DFT results

r2SCAN meta-GGA gives CaReF6 (R-3) a computed min. direct gap of 2.76 eV and a computed band gap with SOC of 2.37 eV.
r2SCAN+rVV10 gives La2RhSe (Cmcm) a mean ε2 over 800–2500 nm (interband only, no Drude term) of 15.
r2SCAN+rVV10 predicts that La3BiSe2 (P-3m1) has a total DOS at the Fermi energy calculated with SOC of 0.46 per eV per atom.
r2SCAN meta-GGA gives MnPd2O6 (Pnnm) an average QTAIM charge of Mn of 2.01 e, an average QTAIM charge of Pd of 1.59 e and an average QTAIM charge of O of -0.87 e.
r2SCAN meta-GGA predicts that RbAcTa2O7 (P4/mmm) has a computed smallest same-k valence-to-conduction gap with SOC of 2.96 eV.
r2SCAN meta-GGA predicts that C5H5N9 (P-1) has a r2SCAN band gap before spin-orbit correction of 3.01 eV.
r2SCAN meta-GGA predicts that K2NaBO3 (C2) has an effective mass of electrons along the crystallographic b axis of 0.54 m_0, an electron mass in a direction 3° away from the perpendicular to the b–c plane of 0.55 m_0 and a conduction-band effective mass at 3° from the c axis of 0.57 m_0.
r2SCAN+rVV10 gives Sr3Au2Zn2Sb4 (P-3m1) a V_zz(Zn) of -0.44 ×10²¹ V/m², a Zn-site field-gradient asymmetry parameter of 0.00, a magnitude of C_Q(Zn) of 1.30 MHz and a highest pure quadrupole resonance frequency of zinc of 0.389 MHz.